Q: What does RPBE//rev-vdW-DF2 give for the dissociation of adsorbed H2O to adsorbed OH and H on Rh(211) with 1.7 preadsorbed acetylacetonate ligands per nm² (1.78 nm² cell, acac: acetylacetonate) (remark: any barrier to entering the layer is left out)?
A: The TS energy vs. gas-phase reactant is 0.68 eV.

Task: estimate the DFT-HSE06 result for Rh on Si's site in β-Si3N4 (space group P63/m) (charge 0, spin 1/2, about Cs symmetry, nucleus: Si with 4 N at 1.71 to 1.72 Å, 3.11 Å from the atom with the most spin).
Answer: N↑ − N↓ in the atom's Voronoi cell 0.006 electrons, Ns↑ − Ns↓ in the atom's PAW sphere 0.001 electrons, p-projected spin magnetization within the atom's PAW sphere 0.003 electrons and integrated d spin density inside the atomic PAW sphere 0.002 electrons

Task: estimate the DFT-HSE06 result for F on O's site next to interstitial H in α-quartz GeO2 (space group P3121) (charge +1, spin 1/2, about C1 symmetry, nucleus: O with 2 Ge at 1.76 Å, 1.76 Å from the atom with the most spin) (remark: this charge is never the stable one).
Answer: principal component of A(¹⁷O) with the smallest absolute value -36.6 MHz, ¹⁷O principal hyperfine coupling constant (middle by magnitude) -37.6 MHz, ¹⁷O principal hyperfine coupling constant (largest in magnitude) -95.4 MHz and core spin-polarisation contribution to A_iso(¹⁷O) 15.2 MHz

Q: What does DFT-r2SCAN give for a Ga atom (bonded to 4 O; to 5 O without the defect; 2.33 Å from the defect) at an O vacancy holding one H (charge +1; as H on metal; the missing O was bonded to 1 In and 2 Ga; nearest metals Ga at 1.9 Å, In at 2.2 Å, Ga at 2.3 Å, Ga at 3.1 Å and Ga at 3.7 Å) in amorphous InGaO_x (In/Ga = 1/2) (remark: such values missed their lab check; a learned potential made the glass)?
A: The gallium-71 quadrupolar coupling C_Q is 29.0 MHz and the electric-field-gradient (EFG) asymmetry η is 0.08.

Q: What does DFT-r2SCAN give for sodium diffusion via vacancies in tantalum(III) nitride (space group P-62m, No. 189) (on the Ta sublattice, in a pair with one Ta vacancy) (remark: not checked against measurements; may not be converged with the cell's size)?
A: The solute–vacancy binding enthalpy at 0 K (positive when the pair is bound) is -0.55 eV.

Task: estimate the LAK on r2SCAN geometries result for an O atom (bonded to 4 In; 2.90 Å from the defect) at interstitial H (charge -1; as a hydroxyl; nearest metals In at 2.6 Å, In at 2.7 Å, In at 2.7 Å, In at 2.7 Å and In at 2.9 Å) in amorphous In2O3 (remark: such values missed their lab check; a learned potential made the glass; it may ionize in a larger cell; metals trap two of the electrons, and in HSE06 such forms are almost never as stable as charge +1; the sign means little, as η is near 1).
Answer: NQCC C_Q for ¹⁷O 1.96 MHz

Q: What does HSE06 on r2SCAN geometries give for a Zn atom (bonded to 4 O; 3.98 Å from the defect) at interstitial H (charge -1; as H on metal; nearest metals Zn at 1.7 Å, Zn at 1.8 Å, Zn at 2.4 Å, Zn at 3.0 Å and Zn at 3.3 Å) in amorphous InZnO_x (In/Zn = 1/3) (remark: such values missed their lab check; a learned potential made the glass; it may ionize in a larger cell; usually not the lowest form at this charge)?
A: The ⁶⁷Zn quadrupolar coupling constant C_Q is -26.0 MHz.

Q: What does HISS + one-dimensional multiphonon theory with HSE06 coupling give for a tungsten–silicon defect pair (W(Hf)–Si(Hf)) in monoclinic hafnium(IV) oxide (overall spin moment 1 μB when the defect charge is -1, 2 μB when it is -2, metastable arrangement when it is -1) (remark: may be a broken-symmetry spin state; a lower electronic state was found; other routes probably dominate; such values missed their lab check badly, and real capture can be far faster)?
A: The direct non-radiative multiphonon capture cross-section for electrons at room temperature, defect initially in charge state -1 is 5.4e-19 cm².

Q: What does r2SCAN+rVV10 give for the band of the bend of OH bonded to Ga (the higher in wavenumber of 2 such; 2 modes per cell) at the reacting site after the step O-H* + MoO2Cl2 → O-MoO2Cl* + HCl on GaAs(110) with OH and H coadsorbed one per site on all first-layer Ga and As atoms respectively (supercell cross-section 1.4 nm²) (remark: not checked against measurements; the product may have lower forms)?
A: The surface-normal component of the infrared intensity per cell is 15 km/mol.

Q: What does LAK on r2SCAN geometries give for an O atom (bonded to 3 Ga; 2.73 Å from the defect) at an O vacancy (charge 0; the missing O was bonded to 3 Ga; nearest metals Ga at 1.5 Å, Ga at 1.6 Å, Ga at 2.1 Å, Ga at 3.3 Å and Ga at 3.4 Å) in amorphous InGaO_x (In/Ga = 1/5) (remark: such values missed their lab check; a learned potential made the glass)?
A: The NQCC C_Q for ¹⁷O is 4.95 MHz.

Q: What does optB88-vdW//rev-vdW-DF2 give for Mo(CH2CHCH2)3(CH2CHCH) adsorbed on Mo(110) precovered with 9.1 O per nm² (1.75 nm² cell) (remark: the same calculation in rev-vdW-DF2 missed its lab check on clean surfaces)?
A: The ΔEf (vs. Mo(s), CH4(g), H2(g)) is 10.69 eV and the shift in adsorption energy vs. the clean surface (positive if weaker) is 3.04 eV.

Q: What does DFT-r2SCAN give for a nitrogen dangling bond with two Si neighbours and one Ga neighbour plus an added F atom, near the interface of Si3N4 grown on the polar faces of GaN (interface 1 between GaN (Ga face, (0001)) and amorphous Si3N4, 1.3 Å into the Si3N4) (remark: one site in one model; the glass itself may hold the carrier; a lower structure may be missing; the passivant doesn't stay bonded at the defect; the defect moves or rebonds away from this site; the same calculation in HSE06 missed its lab check)?
A: The -1/-2 trap level above the GaN valence band edge is 0.93 eV.